ScBe4Te6 [P-3m1, no. 164] was studied in r²SCAN, where its heat of formation equals -0.6 eV atom⁻¹.

CuAu-ordered AlInAs2 [P-4m2, no. 115] was studied in r²SCAN, where its heat of formation equals -0.5 eV atom⁻¹.

TiPdCl6 [Fdd2, no. 43] was studied in r²SCAN, where its heat of formation equals -1.4 eV atom⁻¹.

Sc16GdBa14KO40 [Pm, no. 6] was studied in r²SCAN, where its heat of formation equals -3.4 eV atom⁻¹.

Within r²SCAN, TiAlO3 [R32, no. 155] is found to have a heat of formation of -3.2 eV atom⁻¹.

MnN [C2] was studied in r²SCAN, where its heat of formation equals -0.6 eV atom⁻¹.

Within r²SCAN, GaZn23Ni34NaGe5 [Cmmm, no. 65] is found to have a heat of formation of -0.2 eV atom⁻¹.

Within r²SCAN+rVV10, Ga2InAsTe2Se [Pmm2, no. 25] is found to have a heat of formation of -0.4 eV atom⁻¹.

silver tantalate [Pnma, no. 62] was studied in GGA-PBEsol, where its heat of formation equals -2.0 eV atom⁻¹.

InSbS3 [R-3, no. 148] was studied in r²SCAN+rVV10, where its heat of formation equals -0.5 eV atom⁻¹.

Pd7Zn6BaF42 [R-3, no. 148] was studied in r²SCAN0, where its heat of formation equals -2.0 eV atom⁻¹.

iron vanadate [P-43m, no. 215] was studied in r²SCAN, where its heat of formation equals -2.1 eV atom⁻¹. As measured, FeVO4 (P-1) has a formation enthalpy of -277.72 kcal/mol (298 K).